Nb3Rh2Au (space group P4/mmm) by r2SCAN → field gradient Vzz (Au) -19.6 ×10²¹ V/m², field gradient's asymmetry (Au) 0.00, quadrupole coupling size (Au) 259 MHz, highest NQR line (Au) 129 MHz
monoclinic Hg2In2PaI6 (space group C2/m) by r2SCAN+rVV10 → field gradient Vzz (Hg) -3.15 ×10²¹ V/m², field gradient's asymmetry (Hg) 0.90, quadrupole coupling size (Hg) 29.5 MHz, highest NQR line (Hg) 16.6 MHz
tetragonal GdPdAuSi2 (space group I-4m2) by r2SCAN → field gradient Vzz (Gd) 0.88 ×10²¹ V/m², quadrupole coupling size (Gd) 27.0 MHz, highest NQR line (Gd) 13.5 MHz, field gradient Vzz (Pd) -0.86 ×10²¹ V/m²
rhombohedral CaMg2Rh3O8 (space group R3m) by r2SCAN → field gradient Vzz (Rh) -2.43 ×10²¹ V/m², field gradient's asymmetry (Rh) 0.88